First-principles data

Task: estimate the DFT (r2SCAN) result for B at the Mo(110)/TiN(111) coincidence interface with N-terminated TiN (preferred site, area per solute 0.98 nm², surface cell ratio 14:13, relative rotation 0.8°, residual TiN strain 0.2% / -2.7%) (remark: an idealized interface, with no sites tried inside the TiN).
Answer: d_min(B-Mo) at the B solute 2.07 angstrom, B solute charge from Bader analysis -1.17 e and Voronoi atomic volume of segregated B 9.6 Å³